{"formula": "Co₂La₂Si", "sg": "R3̄m", "xc": "RPA@r²SCAN", "heat of formation [eV per atom]": -0.24}
{"formula": "In₂Ni₄Ir₂C", "sg": "P4/mmm", "xc": "MACE-MPA-0 (machine-learned potential)", "heat of formation [eV per atom]": -0.06}
{"formula": "Ni₇Ti₂", "sg": "C2/m", "xc": "BLYP", "remark": "doubtful: it includes the strain energy of another functional's geometry", "heat of formation [eV per atom]": -0.32}
{"formula": "RuGe₂", "sg": "C2/m", "xc": "DFT (LDA)", "remark": "doubtful: it includes the strain energy of another functional's geometry", "heat of formation [eV per atom]": -0.30}